Computed values

- VIr [#63]: r2SCAN meta-GGA real part of the dielectric constant at a wavelength of 633 nm 16, imaginary relative permittivity (2nk) at 633 nm 45
- SrGa7 [#12]: r2SCAN meta-GGA real part of the dielectric constant at a wavelength of 633 nm -14, imaginary relative permittivity (2nk) at 633 nm 38
- Sr2RhPd3Sn4 [P-4m2]: r2SCAN meta-GGA real part of the dielectric constant at a wavelength of 633 nm -9.9, imaginary relative permittivity (2nk) at 633 nm 11
- LaYNi4 [#216]: r2SCAN meta-GGA real part of the dielectric constant at a wavelength of 633 nm 2.7, imaginary relative permittivity (2nk) at 633 nm 24
- Cu3GeO4 [#121]: r²SCAN+U real part of the dielectric constant at a wavelength of 633 nm 2.5, imaginary relative permittivity (2nk) at 633 nm 1.2
- MnCo3 [I4/mmm]: r2SCAN meta-GGA real part of the dielectric constant at a wavelength of 633 nm -7.0, imaginary relative permittivity (2nk) at 633 nm 22
- Sr3Ni2In3 [#12]: r2SCAN meta-GGA real part of the dielectric constant at a wavelength of 633 nm -4.5, imaginary relative permittivity (2nk) at 633 nm 12
- Ca4Pd3 [#166]: r2SCAN meta-GGA real part of the dielectric constant at a wavelength of 633 nm -9.5, imaginary relative permittivity (2nk) at 633 nm 11